DFT results

crystal; symmetry; case; theory; remark; substitution energy [eV]
monoclinic HfO2; P21/c, No. 14; Bi incorporated on the Hf sublattice (Bi(Hf)), 1 in every 8 substituted; DFT (PBEsol); doubtful: it includes the strain energy of another functional's geometry; 9.12
wurtzite BP; P63mc; As substituting for P, 1 in 18; DFT (PBE); -; 0.91
Cd4ZnTe5; Cm, No. 8; Sb incorporated on the Te sublattice (Sb(Te)) (site 5 of 5), 1 in every 15 substituted; DFT-LDA; doubtful: it includes the strain energy of another functional's geometry; 1.41
RhPtNiAl3; C2; Ag substituting for Ni, 1 in 4; DFT (PBEsol); -; 1.22
Ti4Nb3Al9; P4/mmm; Mn substituting for Ti (site 2 of 3), 1 in 8; DFT (PBEsol); -; 0.58
InGa2P2As; Imm2, No. 44; Sn incorporated on the As sublattice (Sn(As)), 1 in every 5 substituted; PBE+D3; doubtful: it includes the strain energy of another functional's geometry; 1.55
Al6P2AsSb3; Pmm2, No. 25; Ru incorporated on the Al sublattice (Ru(Al)) (site 5 of 6), 1 in every 24 substituted; r2SCAN meta-GGA; doubtful; 2.21
NbPt2Si3; Pmc21, No. 26; Zn incorporated on the Si sublattice (Zn(Si)) (next to 1 Nb, 5 Pt and 2 Si), 1 in every 12 substituted; r2SCAN+D3(BJ)-ATM+SOC; doubtful: it includes the strain energy of another functional's geometry; 1.10
Zn2SSe; P63mc, No. 186; Ga incorporated on the Zn sublattice (Ga(Zn)) (next to 1 S and 3 Se), 1 in every 16 substituted; DFT (PBE); -; 1.35
FeIn2S4; I41/amd, No. 141; Cl incorporated on the S sublattice (Cl(S)), 1 in every 16 substituted; PW91; doubtful: it includes the strain energy of another functional's geometry; -0.50
ScIn2GaO6; R3; Al substituting for Ga, 1 in 4; DFT (PBEsol); -; -2.79
TlGaSeTe; R3m; Br substituting for Te, 1 in 7; r2SCAN+D3(BJ); -; 0.55
Al3As2Sb; Imm2; Si substituting for Sb, 1 in 5; PET-OMat-S (machine-learned potential); -; 0.89
LiCaSb; P4/nmm, No. 129; Sn incorporated on the Sb sublattice (Sn(Sb)), +1% biaxial strain in the (001) plane (indexed on the ordered cell), 1 in 8; PET-OMat-S+D3(BJ) (machine-learned potential); -; 1.33
Si3H; -; Al incorporated on the Si sublattice (Al(Si)) (site 2 of 3) in a sheet, 1 in every 24 substituted; MACE-MPA-0 (machine-learned potential); -; 0.57
Mo6GaAl; Pm-3, No. 200; Zn incorporated on the Ga sublattice (Zn(Ga)), 1 in every 4 substituted; PET-OMAD-S (machine-learned potential); -; 0.85
InGa3Se4; P3m1, No. 156; Bi incorporated on the Se sublattice (Bi(Se)) (site 3 of 4), 1 in every 16 substituted; PBE+rVV10L; doubtful: it includes the strain energy of another functional's geometry; 2.04
ZrWMo2Si4; Pmm2, No. 25; Sc incorporated on the W sublattice (Sc(W)), 1 in every 4 substituted; SevenNet-0 (machine-learned potential); -; -1.17
TiTaGe2Si2; C2; Sc substituting for Ta, 1 in 6; DFT (PBEsol); -; -0.35
hexagonal ZnTe; P63mc, No. 186; Br incorporated on the Te sublattice (Br(Te)), 1 in every 18 substituted; DFT (PBEsol); -; 0.75
WVS2Te2; P-6m2, No. 187; Br incorporated on the Te sublattice (Br(Te)), 1 in every 8 substituted; DFT-LDA; doubtful: it includes the strain energy of another functional's geometry; -1.91
vacancy-ordered double perovskite Cs2HfCl6; -; S incorporated on the Cl sublattice (S(Cl)), 1 in every 24 substituted; MACE-MPA-0 (machine-learned potential); -; 2.22
SnSi2Ge3; P1, No. 1; In incorporated on the Sn sublattice (In(Sn)) (site 2 of 2), 1 in every 4 substituted; rev-vdW-DF2; doubtful: it includes the strain energy of another functional's geometry; 0.32
CaF2-type AuIn2; -; Pt incorporated on the Au sublattice (Pt(Au)), 1 in every 8 substituted; r2SCAN meta-GGA; doubtful; -0.86
Ge2SSe; Pmn21; N substituting for S, 1 in 8; rev-vdW-DF2; doubtful: it includes the strain energy of another functional's geometry; 2.12
W2SSe3; P3m1, No. 156; Cl incorporated on the Se sublattice (Cl(Se)) (site 2 of 3), 1 in every 12 substituted; r2SCAN+D3(BJ); -; 1.12
Ga3V3N8; Pm, No. 6; Si incorporated on the N sublattice (Si(N)) (site 3 of 8), 1 in every 16 substituted; DFT (PBEsol); -; 1.58
Zr2CS MAX phase; -; P incorporated on the C sublattice (P(C)), 1 in every 8 substituted; DFT (PBE); -; 0.30
Ru4GeSi3; R3; Co substituting for Ru (next to 1 Ge, 6 Ru and 6 Si), 1 in 16; PET-OMat-S+D3(BJ) (machine-learned potential); -; 0.21
fcc Pd; -; Ga at a substitutional site (Ga(Pd)), 1 in every 27 substituted; DFT (PBEsol); -; -2.20
CaMgHf2P4; P4/mmm, No. 123; In incorporated on the Mg sublattice (In(Mg)), 1 in every 8 substituted; DFT (PBE); doubtful; 1.17
IrCo2NiAl4; P4/mmm, No. 123; Zn incorporated on the Ni sublattice (Zn(Ni)), 1 in every 4 substituted; PET-OMat-S (machine-learned potential); -; 1.46